* Fe3Re7 in P2_1: r2SCAN formation energy of the most stable exchange antisite pair 0.17 eV
* Cu2HgGeSe2S2 in C2: HSE06 heat of formation -0.38 eV atom⁻¹